Pca2_1 Hf0.5Zr0.5O2 (110) slab in vacuum (8 cation layers), pristine surfaces, 2×1 lateral cell, c-axis polarization, Hf and Zr occupying alternate cation planes | r2SCAN+rVV10 (remark: not checked against measurements; the k-mesh can miss a band edge) | ionisation energy (mean of both faces): 5.84 eV | electron affinity (mean of both faces): 1.82 eV | calculated band gap (counting any surface states): 4.02 eV
a free-standing (011) film of 12 cation layers cut from polar orthorhombic (Pca21) ZrO2, polar axis c, bare, faces named by its polarization as cut | r2SCAN+rVV10 (remark: not checked against measurements; the film left that phase as it relaxed, and what it became depends on the search; the k-mesh can miss a band edge) | ionisation energy (polarization's positive face): 6.17 eV | ionisation energy (polarization's negative face): 6.17 eV | electron affinity (polarization's positive face): 2.04 eV | electron affinity (polarization's negative face): 2.05 eV | calculated band gap (counting any surface states): 4.13 eV
a free-standing (100) film of 6 cation layers cut from polar orthorhombic (Pca21) HfO2, polar axis c, at -1.5% biaxial strain, bare | one-shot HSE06 on r2SCAN+rVV10 orbitals and geometries (remark: not checked against measurements; the k-mesh can miss a band edge) | ionisation energy (mean of both faces): 8.60 eV | electron affinity (mean of both faces): 2.98 eV | calculated band gap (counting any surface states): 5.62 eV
freestanding (10-10)-oriented film of wurtzite GaN (P63mc, 6 cation layers thick), 2×1 supercell, 1 H2O adsorbed on each surface per 33 Å² cell | one-shot HSE06 on r2SCAN+rVV10 orbitals and geometries (remark: this method missed its lab check; sensitive to the arrangement of H; the k-mesh can miss a band edge) | ionisation energy (from the bulk band edge, mean of both faces): 5.07 eV
8-cation-layer unsupported (100) slab of anatase TiO2 (space group I41/amd), 2×1 cell, with 4 × (O replaced by 2 F) on each face per 72 Å² cell | one-shot HSE06 on r2SCAN+rVV10 orbitals and geometries (remark: this method missed its lab check; the k-mesh can miss a band edge) | ionisation energy (from the bulk band edge, mean of both faces): 10.40 eV
unsupported ultrathin film of rutile-phase GeO2 (P42/mnm) consisting of 13 cation planes parallel to (001), before adsorption | r2SCAN+rVV10 (remark: not checked against measurements; the k-mesh can miss a band edge) | ionisation energy (mean of both faces): 7.16 eV | electron affinity (mean of both faces): 5.77 eV | calculated band gap (counting any surface states): 1.40 eV